DFT results

compound  space group  method  atomic volume [Å3/atom]
Li2PbSSe2  Cmc21  r²SCAN  25.6